Simulation summary

According to r²SCAN, ordered Nb$_{3}$In$_{0.5}$Al$_{0.5}$(211) (Pm-3) has a surface energy σ of 2.02 J/m².
According to r²SCAN, Ba$_{8}$GaRh$_{7}$F$_{40}$(010) (P-1) (remark: may be polar) has a surface energy σ of 0.57 J/m².
According to r²SCAN, the (131) surface of Ta3GeC (Cmcm) has a surface energy σ of 2.18 J/m².
At the r²SCAN level, ZnInGeAs$_{3}$(110) (C222$_{1}$) shows a surface energy σ of 0.75 J/m².
According to r2SCAN+rVV10, Y$_{2}$Cu$_{2}$Ag(210) (P4/mbm) has a surface energy σ of 1.41 J/m².
According to r²SCAN, MgZn$_{7}$Sn$_{8}$As$_{16}$(100) (I-4) has a surface energy σ of 0.67 J/m².
At the r²SCAN level, the (10-17) facet of nordenskiöldine (CaSn(BO$_{3}$)$_{2}$) shows a surface energy σ of 1.05 J/m².
At the r²SCAN level, the (010) surface of FeCoGe4 (Cmmm) shows a surface energy σ of 1.25 J/m².
According to r2SCAN+rVV10, YSb$_{3}$S$_{6}$(001) (P2$_{1}$/m) has a surface energy σ of 0.27 J/m².
According to r²SCAN, the (110) surface of Ti2Sn3O10 (P-421m) has a surface energy σ of 0.98 J/m².
At the r²SCAN level, Fe$_{3}$Pt$_{2}$(101) (I4/mmm) shows a surface energy σ of 2.30 J/m².
According to r²SCAN, the (010) surface of Na2UO4 (Pbam) has a surface energy σ of 0.46 J/m².
At the r2SCAN+rVV10 level, KBa$_{3}$Ga$_{5}$Se$_{10}$Cl$_{2}$(011) (P1) shows a surface energy σ of 0.48 J/m².
At the r²SCAN level, Cu$_{6}$Ge(20-25) (R-3m) shows a surface energy σ of 1.49 J/m².
At the r²SCAN level, the (01-11) surface of Y2Cu17 (R-3m) shows a surface energy σ of 1.53 J/m².
According to r2SCAN+rVV10, the (221) surface of rock-salt CdTe (Fm-3m) (remark: perhaps lowered by a distortion) has a surface energy σ of 0.49 J/m².